When rhombohedral Al2ZrN2 (aluminum zirconium nitride) (No. 166) is calculated with optB88-vdW, the atomic volume is 11.8 Å^3/atom. When hexagonal Nb4B2SnTe (No. 187) (+2.4% uniaxial deformation along [11-20], cell otherwise fixed) is calculated with MACE-MPA-0 (machine-learned potential), the total energy per atom referenced to zero strain is 6.621 meV/atom and the applied uniaxial stress (σ > 0 for tension) is 5.163 GPa. When rhombohedral K3BiF6 (potassium bismuth fluoride) (No. 146) is calculated with SCAN+rVV10, the electron effective mass m* is 1.64 m_e. When rhombohedral SnGe3O6 (No. 146) is calculated with SCAN+rVV10, the atomic volume is 14.1 Å^3/atom.